compound  case  functional  lowest Wiberg bond order from Ru to the ligand's phenolic O  highest Wiberg bond order from Ru to the ligand's phenolic O  Wiberg bond order from Ru to water
aqueous [Ru(C6H4O2)2(H2O)2]⁻  octahedral, doublet, ligand bound by 4 phenolic O; ligand, in any protonation state: catecholate  ωB97M-V/SMD//B3LYP-D4 with no outer waters  0.44  0.56  0.25